At the HISS level, Rb2ZrClI3Br2 (Cm) (+2% uniaxial strain along [001]) shows an atomic volume of 40.2 Å³ per atom.
According to r2SCAN+D3(BJ), Pt2Ti2S6TeSe (#8) (using the Sn2Pt2S6TeSe cell parameters) (remark: without LO-TO splitting) has a highest Γ-point phonon frequency of 405 cm-1.
At the DFT-PBEsol level, AlYF6 (#225) (+3% biaxial (001) strain at constant perpendicular cell length) shows a lowest ω_opt(Γ) (< 0 if imaginary) of 75.67 cm-1, a ⟨ε_∞⟩ of 1.955, a n_avg (long-wavelength limit, mean over directions) of 1.398 and a Δn (n_e − n_o) of -0.004.
At the DFT (LDA) level, Al2BaTe4 (#97) shows a formation enthalpy of -0.87 eV/atom.
According to DFT (LDA), ZnCaAsCl (#166) has a K_0 of 47 GPa.
According to DFT-PBEsol, Hg2KBSe2S2 (#31) (using the AgHg2BSe2S2 cell parameters) (remark: without LO-TO splitting) has a highest Γ-point phonon frequency of 698 cm-1.
At the DFT-r2SCAN level, Li2O (Fm-3m) (+3% uniaxial strain along [001]) shows a strain energy E_s of 4.712 meV per atom and a uniaxial normal stress (compression negative) of 6.279 GPa.
According to rVV10, TeSe2 (#5) (-2% axial strain in the [010] direction) (remark: doubtful: it relaxed to a cell whose proportions differ from the given one's by over 8%) has an atomic volume of 29.1 Å³ per atom.